Calculated properties

Task: estimate the HISS + one-dimensional multiphonon theory with HSE06 coupling result for a vacancy of Zn next to interstitial H in wurtzite ZnO [P63mc] (net spin 1 μB at charge 0 and 0 μB at charge -1) (remark: such values missed their lab check badly, and real capture can be far faster).
Answer: direct MPE electron capture cross section at 300 K (initial charge 0) 7.2e-20 cm²